Calculated properties

Calculations on CaLaAl2Si2 (C2/m) with HISS yield a density of states within about 0.4 eV of the Fermi level of 0.335 states/eV per atom.